Calculated properties

Crystal	Symmetry	Case	Theory	Remark	Formation energy E<sub>f</sub> [eV]
Cd4S3Te	P-4m2	neutral Te vacancy, 32-atom cell, from the pure elements	DFT-HSE06	doubtful: it includes the strain energy of another functional's geometry	2.7
SrCaCuGe<sub>2</sub>Si	Fmmm	neutral Ge self-interstitial (Ge<sub>i</sub>), pure-element reservoirs, 24-atom supercell	DFT-HSE06	doubtful: it includes the strain energy of another functional's geometry	1.9
Sr<sub>2</sub>PtPd<sub>3</sub>	R-3m	neutral Pt monovacancy (VPt), pure-element reservoirs, 24-atom supercell	DFT-r2SCAN	-	2.4
Pd<sub>5</sub>HgAs	P4/mmm	neutral Hg self-interstitial (Hg<sub>i</sub>), pure-element reservoirs, 28-atom supercell	r2SCAN+D3(BJ)-ATM	-	1.7
Mo3ReS7Te	Pm, monoclinic	neutral Vac_S defect (site 6 of 7), 24-atom supercell, elemental reference states	r2SCAN+rVV10	-	3.3
Sc<sub>2</sub>AgGa	Fm-3m	neutral Sc monovacancy (VSc), pure-element reservoirs, 32-atom supercell	r2SCAN+rVV10	-	2.3
NbW3S6Te2	Cm	neutral S vacancy (site 2 of 6), 24-atom cell, from the pure elements	MACE-MPA-0 (machine-learned potential)	doubtful: it includes the strain energy of another functional's geometry	2.3
RuPdAs	F-43m	neutral Pd monovacancy (VPd), pure-element reservoirs, 48-atom supercell	MS0	doubtful: it includes the strain energy of another functional's geometry	1.8
Pt2CuAl2	P4/mbm	neutral Cu vacancy, 30-atom cell, from the pure elements	DFT-PBEsol	-	0.5
ordered Ga<sub>0.5</sub>Al<sub>0.5</sub>Sb	P-4m2	neutral Sb-on-Ga antisite defect (SbGa) (site 2 of 2), pure-element reservoirs, 48-atom supercell	r2SCAN+D3(BJ)-ATM+SOC	doubtful: it includes the strain energy of another functional's geometry	2.1
Mn2SCl2	C2/m	neutral S vacancy, 30-atom cell, from the pure elements	r2SCAN+rVV10	-	4.3
Hf<sub>4</sub>CuZn<sub>3</sub>	P4/mmm	neutral Hf-on-Cu antisite defect (HfCu), pure-element reservoirs, 32-atom supercell	DFT-r2SCAN	-	1.2